Crystal & Symmetry & Method & Remark & Result \\
\hline
ordered Cs0.75Rb0.25Au & Pm-3m & PBEsol & - & elastic constant C44 1.85 GPa; Poisson's ratio (Hill average) 0.317; longitudinal speed of sound in a polycrystal 1.640 km/s; transverse speed of sound in a polycrystal 0.848 km/s; elastic Debye temperature 79.96 K \\
LuRuIrGa2 & I-4m2 & PET-OMat-S (machine-learned potential) & - & elastic constant C44 5.76 GPa; Poisson's ratio (Hill average) 0.418; longitudinal speed of sound in a polycrystal 3.763 km/s; transverse speed of sound in a polycrystal 1.409 km/s; elastic Debye temperature 182.1 K \\
LiBiTi2O6 & P4mm & vdW-DF3-opt1 & doubtful: the cell is unstable against strain in DFT & elastic constant C44 1.61 GPa; Poisson's ratio (Hill average) 0.390 \\
Ba2HFCl2 & P-4m2 & PET-MAD-S 1.6+D3(BJ) (machine-learned potential) & - & elastic constant C44 18.02 GPa; Poisson's ratio (Hill average) 0.297; longitudinal speed of sound in a polycrystal 3.925 km/s; transverse speed of sound in a polycrystal 2.107 km/s; elastic Debye temperature 246.3 K \\
BeCdPb2Bi4 & I-4 & PET-OMat-S (machine-learned potential) & - & elastic constant C44 16.14 GPa; Poisson's ratio (Hill average) 0.348; longitudinal speed of sound in a polycrystal 2.464 km/s; transverse speed of sound in a polycrystal 1.189 km/s; elastic Debye temperature 119.4 K \\
RbScHgBr6 & P312 & MACE-MPA-0 (machine-learned potential) & - & elastic constant C44 3.13 GPa; Poisson's ratio (Hill average) 0.333; longitudinal speed of sound in a polycrystal 1.985 km/s; transverse speed of sound in a polycrystal 0.994 km/s; elastic Debye temperature 97.71 K \\
LiSr2AuO4 & P4/mmm & PET-OMat-S+D3(BJ) (machine-learned potential) & - & elastic constant C44 36.51 GPa; Poisson's ratio (Hill average) 0.282; longitudinal speed of sound in a polycrystal 4.869 km/s; transverse speed of sound in a polycrystal 2.683 km/s; elastic Debye temperature 370.2 K \\
CaMgGe & P4/nmm & PET-MAD-S 1.6 (machine-learned potential) & - & elastic constant C44 37.76 GPa; Poisson's ratio (Hill average) 0.191; longitudinal speed of sound in a polycrystal 5.506 km/s; transverse speed of sound in a polycrystal 3.404 km/s; elastic Debye temperature 390.1 K \\
NaPbSb & P63mc & PET-MAD-S 1.6+D3(BJ) (machine-learned potential) & - & elastic constant C44 16.83 GPa; Poisson's ratio (Hill average) 0.248; longitudinal speed of sound in a polycrystal 2.707 km/s; transverse speed of sound in a polycrystal 1.567 km/s; elastic Debye temperature 164.7 K \\
Mg2HgZn2O5 & R3m & MACE-MPA-0 (machine-learned potential) & - & elastic constant C44 24.86 GPa; Poisson's ratio (Hill average) 0.355; longitudinal speed of sound in a polycrystal 5.101 km/s; transverse speed of sound in a polycrystal 2.415 km/s; elastic Debye temperature 341.3 K \\
LiFeZr2O6 & R3 & MACE-MPA-0 (machine-learned potential) & - & elastic constant C44 47.42 GPa; Poisson's ratio (Hill average) 0.313; longitudinal speed of sound in a polycrystal 6.521 km/s; transverse speed of sound in a polycrystal 3.403 km/s; elastic Debye temperature 495.7 K \\
LuIrCoIn & F-43m & HSE06 & - & elastic constant C44 104.0 GPa; Poisson's ratio (Hill average) 0.259; longitudinal speed of sound in a polycrystal 4.514 km/s; transverse speed of sound in a polycrystal 2.574 km/s; elastic Debye temperature 332.8 K \\
CaScS2 & P4/mmm & PET-MAD-S 1.6 (machine-learned potential) & - & elastic constant C44 37.12 GPa; Poisson's ratio (Hill average) 0.238; longitudinal speed of sound in a polycrystal 6.775 km/s; transverse speed of sound in a polycrystal 3.971 km/s; elastic Debye temperature 481.3 K \\
CuAuZnGeS4 & I-4 & PBEsol & - & elastic constant C44 26.99 GPa; highest zone-centre vibration of the computed cell 345.4 cm⁻¹; Poisson's ratio (Hill average) 0.362; longitudinal speed of sound in a polycrystal 4.519 km/s; transverse speed of sound in a polycrystal 2.100 km/s; elastic Debye temperature 262.0 K \\
GaAl2BAs4 & P3m1 & PBEsol & - & elastic constant C44 35.68 GPa; Poisson's ratio (Hill average) 0.266; Vickers hardness (empirical estimate) 6.618 GPa; longitudinal speed of sound in a polycrystal 5.582 km/s; transverse speed of sound in a polycrystal 3.154 km/s; elastic Debye temperature 381.9 K \\
BeAg2SiSe4 & I-4 & PET-OMat-S (machine-learned potential) & - & elastic constant C44 22.41 GPa; Poisson's ratio (Hill average) 0.341; longitudinal speed of sound in a polycrystal 4.000 km/s; transverse speed of sound in a polycrystal 1.966 km/s; elastic Debye temperature 231.4 K \\